Mn6Fe3CoNi2 (space group Cm) was studied in DFT (PBEsol), where its net magnetic moment μ equals 0.05 μ_B/atom.